Q: What does r²SCAN+rVV10 give for a polar o-phase (Pca21) Hf₀.₅Zr₀.₅O₂ (111) layer between two grounded Pt (111) contacts (6 cation planes thick, ordered alloy, fcc Pt strained to fit the film, abrupt single-domain model, polarization counted from cubic fluorite, polarized from bottom to top, with one O vacancy just above cation plane 1 from the bottom (by its place in the cubic fluorite), on a site that is threefold in the bulk, one per 45 Å², neutral cell, planes counted from the interface that the polarization points away from) (remark: not checked against measurements; an electrode reconstructed; the vacancy moved to another sort of site, and these values are for that one)?
A: The change in band position relative to the Fermi level in cation plane 1 on introducing the defect is -0.24 eV, the change in band position relative to the Fermi level in cation plane 2 on introducing the defect is -0.28 eV, the change in band position relative to the Fermi level in cation plane 3 on introducing the defect is -0.19 eV, the change in band position relative to the Fermi level in cation plane 4 on introducing the defect is -0.14 eV, the change in band position relative to the Fermi level in cation plane 5 on introducing the defect is -0.11 eV and the change in band position relative to the Fermi level in cation plane 6 on introducing the defect is -0.08 eV.

Q: What does r²SCAN+rVV10 give for a zero-bias junction of FE Hf₀.₅Zr₀.₅O₂(001) (Pca2_1) with Ti-terminated TiN(111) on both sides (8 cation planes thick, ordered alloy, rock-salt TiN strained to fit the film, abrupt single-domain model, polarization counted from cubic fluorite, polarized from bottom to top, with one added H atom between cation planes 4 and 5 from the bottom, one per 79 Å², neutral cell, planes counted from the interface that the polarization points away from) (remark: not checked against measurements; the film became distorted at an interface)?
A: The change in band position relative to the Fermi level in cation plane 1 on introducing the defect is -0.04 eV, the change in band position relative to the Fermi level in cation plane 2 on introducing the defect is -0.18 eV, the change in band position relative to the Fermi level in cation plane 3 on introducing the defect is -0.28 eV, the change in band position relative to the Fermi level in cation plane 4 on introducing the defect is -0.38 eV, the change in band position relative to the Fermi level in cation plane 5 on introducing the defect is -0.32 eV and the change in band position relative to the Fermi level in cation plane 6 on introducing the defect is -0.16 eV.